DFT results

Compound & Case & Functional & Remark & (1+/0) donor level below the conduction band [eV] & (0/1−) acceptor level below the conduction band [eV] & (1+/0) donor level above the valence band [eV] & (0/1−) acceptor level above the valence band [eV] \\
\hline
N on O's site in amorphous InGaZnO4 of low density (4.75 g/cm³) & at an O site originally bonded to Ga at 1.83 Å, In at 2.10 Å, In at 2.21 Å & DFT-HSE06 & a learned potential made the glass; not checked against measurements, and a related check on crystals missed; a single hole may be bound too weakly; one site in one model & 1.70 & 0.54 & 0.88 & 2.05 \\